Within r²SCAN, TiNbO₂ [R3̄m, rhombohedral] is found to have a root-mean-square Fermi speed ⟨v_F²⟩^(1/2) of 3.21 10⁵ m/s.
ZrFeSi [Pnma, orthorhombic] was studied in r²SCAN, where its root-mean-square Fermi speed ⟨v_F²⟩^(1/2) equals 2.53 10⁵ m/s.
Within r²SCAN, YNi₅ [P6/mmm, hexagonal] is found to have a root-mean-square Fermi speed ⟨v_F²⟩^(1/2) of 3.68 10⁵ m/s and an ωp↑² − ωp↓² (↑ majority spin, ↓ minority spin) of 1.6 eV².
NaNiAs [P4/nmm] was studied in r²SCAN, where its root-mean-square Fermi speed ⟨v_F²⟩^(1/2) equals 4.48 10⁵ m/s and its intermediate-to-minimum plasma frequency ratio equals 2.3.